{"compound": "gaseous ReO3H", "system": "name: hydridotrioxorhenium", "method": "binary-encounter-Bethe (BEB) theory on G0W0 levels//ωB97X-D3(BJ)", "remark": "not checked against measurements", "total electron-impact ionization cross section at 15 eV [Å²]": 0.445, "total electron-impact ionization cross section at 20 eV [Å²]": 2.28, "total electron-impact ionization cross section at 30 eV [Å²]": 5.12, "total electron-impact ionization cross section at 50 eV [Å²]": 7.86, "total electron-impact ionization cross section at 70 eV [Å²]": 8.80, "total electron-impact ionization cross section at 100 eV [Å²]": 9.04}
{"compound": "gaseous CHF2CHF2", "system": "name: 1,1,2,2-tetrafluoroethane", "method": "binary-encounter-Bethe (BEB) theory on G0W0 levels//ωB97X-D3(BJ)", "remark": "not checked against measurements", "total electron-impact ionization cross section at 15 eV [Å²]": 0.0740, "total electron-impact ionization cross section at 20 eV [Å²]": 0.976, "total electron-impact ionization cross section at 30 eV [Å²]": 3.55, "total electron-impact ionization cross section at 50 eV [Å²]": 6.52, "total electron-impact ionization cross section at 70 eV [Å²]": 7.81, "total electron-impact ionization cross section at 100 eV [Å²]": 8.42}
{"compound": "gaseous CrO2H2", "system": "name: dihydridodioxochromium", "method": "binary-encounter-Bethe (BEB) theory on G0W0 levels//ωB97X-D3(BJ)", "remark": "not checked against measurements", "total electron-impact ionization cross section at 15 eV [Å²]": 0.463, "total electron-impact ionization cross section at 20 eV [Å²]": 2.00, "total electron-impact ionization cross section at 30 eV [Å²]": 4.17, "total electron-impact ionization cross section at 50 eV [Å²]": 6.22, "total electron-impact ionization cross section at 70 eV [Å²]": 6.93, "total electron-impact ionization cross section at 100 eV [Å²]": 7.13}
{"compound": "gaseous H2O", "system": "name: water", "method": "binary-encounter-Bethe (BEB) theory on G0W0 levels//ωB97X-D3(BJ)", "remark": "not checked against measurements", "total electron-impact ionization cross section at 15 eV [Å²]": 0.128, "total electron-impact ionization cross section at 20 eV [Å²]": 0.568, "total electron-impact ionization cross section at 30 eV [Å²]": 1.35, "total electron-impact ionization cross section at 50 eV [Å²]": 2.14, "total electron-impact ionization cross section at 70 eV [Å²]": 2.42, "total electron-impact ionization cross section at 100 eV [Å²]": 2.48}
{"compound": "gaseous SiF3(OMe)", "system": "name: trifluoro(methoxy)silane", "method": "binary-encounter-Bethe (BEB) theory on G0W0 levels//ωB97X-D3(BJ)", "remark": "not checked against measurements", "total electron-impact ionization cross section at 15 eV [Å²]": 0.240, "total electron-impact ionization cross section at 20 eV [Å²]": 1.51, "total electron-impact ionization cross section at 30 eV [Å²]": 4.63, "total electron-impact ionization cross section at 50 eV [Å²]": 7.95, "total electron-impact ionization cross section at 70 eV [Å²]": 9.25, "total electron-impact ionization cross section at 100 eV [Å²]": 9.75}
{"compound": "gaseous ZrF2Cl2", "system": "name: dichlorodifluorozirconium", "method": "binary-encounter-Bethe (BEB) theory on G0W0 levels//ωB97X-D3(BJ)", "remark": "not checked against measurements", "total electron-impact ionization cross section at 15 eV [Å²]": 0.988, "total electron-impact ionization cross section at 20 eV [Å²]": 3.77, "total electron-impact ionization cross section at 30 eV [Å²]": 7.77, "total electron-impact ionization cross section at 50 eV [Å²]": 11.3, "total electron-impact ionization cross section at 70 eV [Å²]": 12.3, "total electron-impact ionization cross section at 100 eV [Å²]": 12.3}
{"compound": "gaseous FNO", "system": "name: nitrosyl fluoride", "method": "binary-encounter-Bethe (BEB) theory on G0W0 levels//ωB97X-D3(BJ)", "remark": "not checked against measurements", "total electron-impact ionization cross section at 15 eV [Å²]": 0.0797, "total electron-impact ionization cross section at 20 eV [Å²]": 0.570, "total electron-impact ionization cross section at 30 eV [Å²]": 1.84, "total electron-impact ionization cross section at 50 eV [Å²]": 3.27, "total electron-impact ionization cross section at 70 eV [Å²]": 3.88, "total electron-impact ionization cross section at 100 eV [Å²]": 4.16}